DFT (r2SCAN) predicts that NbTaTiHfN4 (P2/m) (1 + 1 superlattice) has an average distance d_avg from Nb to the 6 nearest atoms of 2.220 Å and an average distance d_avg from Ta to the 6 nearest atoms of 2.224 Å.